Compound & Space group & lab value & Method & Remark & Formation energy [eV/atom] \\
\hline
Ca4SeS2Te & Pmmm & - & r²SCAN & - & -2.2 \\
cubic AsCsRb$_2$ & Fm$\bar{3}$m & - & SCAN+rVV10 & - & -0.4 \\
orthorhombic ordered Ba$_{1.5}$Ca$_{0.5}$BeN$_2$ & Amm2 & - & GGA-PBEsol & - & -0.8 \\
monoclinic AsLa$_6$Sb$_2$Te$_3$ & C2/m & - & GGA-PBEsol & - & -1.5 \\
Zn4SnSb & P4/mmm & - & MACE-MPA-0 (machine-learned potential) & - & 0.1 \\
triclinic ordered Ag$_2$PbSTe$_{1.5}$Se$_{0.5}$ & P1 & - & r²SCAN & - & -0.1 \\
orthorhombic CuPZr$_2$ & Amm2 & - & GAM & - & -0.6 \\
cubic CuPdSc$_2$ & Fm$\bar{3}$m & - & HSE & doubtful: it includes the strain energy of another functional's geometry & -0.7 \\
tetragonal HI$_2$Rb & I4/mcm & - & DFT-LDA & doubtful: it includes the strain energy of another functional's geometry & -1.1 \\
monoclinic Ge$_3$PbSi$_3$Sn & Pm & - & N12 & - & 0.2 \\
LaIn2NC2 & P-3m1 & - & RPA@r2SCAN & doubtful: it includes the strain energy of another functional's geometry & 0.7 \\
cubic BIr$_6$Y$_2$ & Fm$\bar{3}$m & - & SevenNet-l3i5 (machine-learned potential) & - & -0.6 \\
triclinic AgF$_6$Ti & P$\bar{1}$ & - & HSE & - & -2.7 \\
Ta4NbMoC3 & P3m1 & - & HSE & - & -0.7 \\
orthorhombic AgCd$_3$Ta$_6$ & Amm2 & - & optPBE-vdW & - & 0.2 \\
trigonal Cd$_6$SSe$_4$Te & P3m1 & - & r²SCAN & - & -0.7 \\
hexagonal LiO$_2$Sc & P6$_3$/mmc & - & RPA@r2SCAN & - & -3.1 \\
NbMo3 & P4/mmm & - & TM & - & -0.1 \\
tetragonal AlIn$_2$NP$_2$ & I$\bar{4}$m2 & - & r2SCAN+SOC & - & -0.3 \\
monoclinic Cd$_2$As$_2$O$_7$ (cadmium diarsenate) & C2/c & - & r²SCAN & - & -1.4 \\
monoclinic AgIn$_3$Sr$_2$ & Cm & - & HSE & doubtful: it includes the strain energy of another functional's geometry & -0.5 \\
rhombohedral LuN$_2$Zr & R$\bar{3}$m & - & r²SCAN & - & -2.0 \\
chalcopyrite AuInTe$_2$ & - & - & LAK & - & -0.4 \\
tetragonal AlGeNi$_5$ & P4/mmm & - & HSE & doubtful: it relaxed to a cell whose proportions differ from the given one's by over 8% & -0.2 \\
Tl2SCl4IBr & I4mm & - & HSE & - & -0.5 \\
CsCl-type RhTi & - & RhTi (phase not stated): formation enthalpy = -0.741 eV/atom (calorimetry at 1400 K, high-temperature mixing calorimetry) & RPA@PBEsol & doubtful: it includes the strain energy of another functional's geometry & -0.7 \\
LaMnCo2 & R-3m & - & GGA-PBEsol & - & 0.1 \\
PdRh2Ga3 & P4/mmm & - & GGA-PBEsol & - & -0.7 \\
monoclinic LuNbSe$_4$ & C2/c & - & r²SCAN & - & -1.2 \\
Sc2MgSi2 & P4/mbm & - & r2SCAN+rVV10 & - & -0.7 \\
orthorhombic S$_2$SnZn & Pmc2$_1$ & - & PET-OMat-S (machine-learned potential) & doubtful: it includes the strain energy of another functional's geometry & -0.5 \\
orthorhombic ordered In$_{0.25}$Ga$_{0.75}$P$_{0.25}$As$_{0.75}$ & Amm2 & - & HSE & doubtful: it includes the strain energy of another functional's geometry & -0.4 \\